Calculated properties

Calculations on Ga2Al2AsSb3 (P3m1) with r2SCAN yield a min. optical phonon freq. at Γ (imag. as negative) of 41.83 cm⁻¹. Calculations on TiHfN2S (I4mm, #107) (ε_biax = -0.5% in the (001) plane) with PBEsol yield a min. optical phonon freq. at Γ (imag. as negative) of 55.95 cm⁻¹. With PET-MAD-S 1.6 (machine-learned potential), we obtain for RbNaCaH4 (I4mm) a min. optical phonon freq. at Γ (imag. as negative) of -153.4 cm⁻¹. Calculations on ordered GeS0.2Se0.4Te0.4 (R3m, #160) (ε_biax = +1% in the (0001) plane) with r2SCAN yield a min. optical phonon freq. at Γ (imag. as negative) of 34.31 cm⁻¹.